Al4 Sc1 Ti2 in I4/mmm, neutral interstitial H, relative to the pure elements, supercell of 28 atoms
functional: LAK
remark: doubtful: it includes the strain energy of another functional's geometry
defect formation energy: -0.39 eV

Sn2PtS6 in C2/m, sheet, 2 layers
functional: LDA
electron affinity: 5.13 eV

Mo6 Nb2 W1 in C2/m, (100) face, film thickness 12.1 Å
functional: HSEsol
work function: 3.94 eV

Mg1 Rh1 Zr1 in Pnma, (001) face, film thickness 16.3 Å
functional: HSE06
remark: doubtful: it includes the strain energy of another functional's geometry
surface energy: 1.91 J/m²

Cr4 Sb1 Se8 in R-3m, substitutional Cl impurity at the Se site (3-fold site), on 1 of 16 sublattice sites
functional: r2SCAN
density of states within about 0.4 eV of the Fermi level: 0.248 states/eV per atom
spin polarisation near the Fermi level: 79.41 %
net spin moment of the cell: 23.08 μB
largest spin moment on one atom: 3.276 μB

Dy1 Ni2 Si2 in I4/mmm
functional: HISS
density of states within about 0.2 eV of the Fermi level: 0.397 states/eV per atom
spin polarisation near the Fermi level: -7.84 %
largest spin moment on one atom: 5.057 μB

Hf2 Pt9 Ti1 in P4/mmm, neutral interstitial N, relative to the pure elements, supercell of 24 atoms
functional: r2SCAN+rVV10
defect formation energy: 2.49 eV

Mo1 V6 W1 in Amm2, neutral vanadium monovacancy (site 2 of 4), cell size N_atoms = 32
functional: PBEsol
density of states within about 0.4 eV of the Fermi level: 1.273 states/eV per atom

Cd1 Cu1 Mg1 Si2 Ti2 Zn2 in Amm2
functional: r2SCAN
volume: 15.6 Å³ per atom

Mg5 Sc3 in I4/mmm
functional: MVS
theoretical band gap: 0.00 eV

Au1 Ca3 Ga6 Mg3 Pd5 in P31m, middle one of the dopant pairs
functional: PBEsol
density of states within about 0.4 eV of the Fermi level: 0.399 states/eV per atom

H1 Se2 Y1 in P21/m
functional: r2SCAN+D3(BJ)
mean electron mass: 1.10 electron masses

NbSi7N8O4 in P1, far pair
functional: LDA
remark: doubtful: it includes the strain energy of another functional's geometry
interaction energy of the pair (negative for attraction): -0.453 eV

Y5Ir4Ni in P4/mmm
functional: BLYP
density of states within about 0.2 eV of the Fermi level: 0.552 states/eV per atom

Nb1 Pt1 Si1 in Pnma, (001) face, film thickness 14.7 Å
functional: HSE12
remark: doubtful: it includes the strain energy of another functional's geometry
surface energy: 2.53 J/m²

Ba2 Cd1 S3 in Pnma, substitutional Sc impurity at the Ba site (10-fold site), on 1 of 16 sublattice sites
functional: HSE06
remark: doubtful: it includes the strain energy of another functional's geometry
substitution energy: 2.60 eV

Bi1 In1 Sb2 Te6 in Cm, substitutional Br impurity at the Te site (site 3 of 6), on 1 of 18 sublattice sites
functional: optPBE-vdW
remark: doubtful: it includes the strain energy of another functional's geometry
substitution energy: -0.59 eV

Ba2Bi3SbO8 in Cm
functional: rev-vdW-DF2
energy of formation: -1.90 eV per atom

Al1 Ca2 Ga4 Zn3 in P-4m2, neutral Ca self-interstitial, cell size N_atoms = 30
functional: PBEsol
density of states within about 0.4 eV of the Fermi level: 0.257 states/eV per atom

Ge2 In3 La3 Ni1 in P-62m, (10-10) face, film thickness 19.4 Å
functional: optB88-vdW
work function: 2.67 eV

La1 Mg1 Pd4 Sc2 in R-3m
functional: PBEsol
elastic constant C33: 79.79 GPa
elastic constant C44: 33.21 GPa
Poisson's ratio (Hill average): 0.354
longitudinal speed of sound in a polycrystal: 4.044 km/s
transverse speed of sound in a polycrystal: 1.922 km/s
elastic Debye temperature: 240.6 K

MnAlSi in I4mm, (110) surface, 8.5 Å film
functional: PET-OMat-S (machine-learned potential)
surface energy: 1.71 J/m²

C1 Ga1 Nb2 in R-3m, (11-20) face, film thickness 6.2 Å
functional: r2SCAN
mean distance to the nearest neighbour: 2.275 Å
distance between the film's outermost nuclei: 4.684 Å
shortest distance between two atoms: 2.089 Å

B1 C3 Fe1 Mn3 in Pm
functional: PBEsol+DMFT
theoretical band gap: 0.00 eV